Computed values

PET-OMat-S (machine-learned potential) gives Ga₅AlN₅As (space group P3, trigonal) an elastic constant C44 of 72.84 GPa, a Poisson's ratio (Hill average) of 0.246 and a Vickers hardness (empirical estimate) of 12.85 GPa.
MS1 predicts that the (110) surface of NbCo4Al5 (space group P4/mmm) (4.0 Å film) has a work function of 4.52 eV.
DFT (LDA) predicts that a neutral Pu vacancy defect (Vac_{Pu}) in PuRh₃ (space group Pm-3m, cubic) (periodic cell with 32 atoms) has a density of states within about 0.4 eV of the Fermi level of 2.000 states/eV per atom, a spin polarisation near the Fermi level of 58.70 %, a net spin moment of the cell of 21.54 μB and a largest spin moment on one atom of 3.781 μB.
DFT-PBEsol gives Sc₄C₂SbTe (space group P-6m2, hexagonal) an energy of formation of -0.87 eV per atom.
DFT-r2SCAN gives Zr₃Rh₂PdIn₃ (space group P-62m, hexagonal) a volume of 19.0 Å³ per atom.
SevenNet-l3i5 (machine-learned potential) predicts that an Ir-on-Pt substitution (Ir_{Pt}) in Pt₂In₃ (space group P-3m1, trigonal) (1 of 12 replaced) has a substitution energy of 0.79 eV.
DFT-PBEsol gives a neutral O vacancy defect (Vac_{O}) (3-fold site) in KHfO₃ (space group C2/m, monoclinic) (40-atom cell, chemical potentials of the pure elements) a defect formation energy of 6.55 eV.
DFT-PBEsol gives a S-on-O substitution (S_{O}) (site 1 of 3) in Ba₂LaRuO₆ (space group P-1, triclinic) (1 of 24 replaced) (remark: not the ground state) a calculated gap between filled and empty levels of 0.078 eV.
DFT-PBEsol gives a Ga-on-Zn substitution (Ga_{Zn}) in La₁₃Zn₂ (space group P-1, triclinic) (1 of 4 replaced) a substitution energy of -0.59 eV.
r2SCAN+rVV10 predicts that a Sn-on-Ga substitution (Sn_{Ga}) (site 3 of 7) in Ga₇P₅Sb₂ (space group Cm, monoclinic) (1 of 21 replaced) has a substitution energy of 1.54 eV.
HSEsol gives Co3CuAl4 (space group P4/mmm) a density of states within about 0.4 eV of the Fermi level of 0.230 states/eV per atom.
DFT (LDA) gives the (110) facet of Pt₄Ni (space group I4/m, tetragonal) (d_slab = 8.6 Å) a work function of 5.68 eV.
HSE03 gives a (10-10)-oriented slab of Fe₃Sn (film thickness ~9 Å) a calculated band gap of 0.00 eV.
DFT-PBEsol predicts that the (11-20) facet of V₂AlN (space group R-3m, rhombohedral) (d_slab = 7.1 Å) has a surface energy of 2.43 J/m².
DFT-HSE06 gives Sc₄Ge₃ (space group I-43d, cubic) a Poisson's ratio (Hill average) of 0.233.
DFT-PBEsol predicts that the (110) facet of HfTiNbSi₆ (space group Imm2, orthorhombic) (d_slab = 6.9 Å) has a work function of 3.90 eV.
DFT-r2SCAN predicts that the (110) facet of MgZr₂Ti (space group P4/mmm, tetragonal) (d_slab = 6.4 Å) has a mean distance to the nearest neighbour of 2.944 Å, a distance between the film's outermost nuclei of 4.423 Å and a shortest distance between two atoms of 2.806 Å.
rVV10 gives a 2D form of PdGeSe₄ (space group P2/m, monoclinic) (1-layer) an energy of formation of -0.08 eV per atom.
DFT-HSE06 gives the (0001) facet of In₂Te (space group P-3m1, trigonal) (d_slab = 11.0 Å) a calculated band gap of 0.00 eV.
evGW0@PBEsol gives Pb substituting for Sn in SnSi2Ge3 (space group Cc) (1 in 6) a calculated widest gap near the Fermi level of 0.622 eV and a calculated gap between filled and empty levels of 0.622 eV.
DFT (LDA) predicts that the (010) facet of Na₂HOBr (space group P2₁/m, monoclinic) (d_slab = 3.7 Å) has an ionization potential of 6.00 eV.
vdW-DF3-opt1 predicts that the (11-20) surface of CdZn3Se2Te2 (space group R3m) (6.3 Å film) has an ionization potential of 5.61 eV.
DFT-HSE06 gives a neutral Mn vacancy defect (Vac_{Mn}) in Nb₂Mn₃Ge (space group R-3m, rhombohedral) (periodic cell with 24 atoms) a density of states within about 0.4 eV of the Fermi level of 0.667 states/eV per atom, a spin polarisation near the Fermi level of 5.20 % and a largest spin moment on one atom of 3.751 μB.
DFT-HSE06 gives ordered CdS₀.₂₅Se₀.₆₂₅Te₀.₁₂₅ (space group Cm, monoclinic) a calculated widest gap near the Fermi level of 1.167 eV and a calculated gap between filled and empty levels of 1.167 eV.
DFT-HSE06 gives the (11-20) facet of Zr₄RuAlC₂ (space group P-6m2, hexagonal) (d_slab = 8.1 Å) a calculated band gap of 0.00 eV.
DFT-r2SCAN predicts that a neutral S vacancy defect (Vac_{S}) in KFeSSe (space group P2, monoclinic) (periodic cell with 32 atoms) has a net spin moment of the cell of 0.000 μB and a largest spin moment on one atom of 3.381 μB.
HISS predicts that a neutral Mo vacancy defect (Vac_{Mo}) in Mo₂P₃ (space group P-6m2, hexagonal) (periodic cell with 35 atoms) has a density of states within about 0.4 eV of the Fermi level of 0.210 states/eV per atom.
DFT-PBEsol predicts that HfWSi₂C₄ (space group P3m1, trigonal) has an energy of formation of 0.10 eV per atom.
MACE-MPA-0 (machine-learned potential) predicts that Ag₃Cu₇ (space group P4mm, tetragonal) (remark: without LO-TO splitting) has a top optical phonon of 224 cm⁻¹.
vdW-DF gives the (100) facet of CaRuAsF (space group P4/nmm, tetragonal) (d_slab = 8.1 Å) (remark: doubtful: it includes the strain energy of another functional's geometry) a surface energy of 1.21 J/m².
DFT-PBEsol gives a (10-10)-oriented slab of Sc₃IrGa₂Al₃ (film thickness ~12 Å, plane indexed on the ordered lattice, In replacing the outermost Ga atoms) a density of states within about 0.2 eV of the Fermi level of 0.760 states/eV per atom.
r2SCAN+rVV10 predicts that the (101) facet of Ti₂Ni (space group I4/mmm, tetragonal) (d_slab = 14.2 Å) has a work function of 3.20 eV.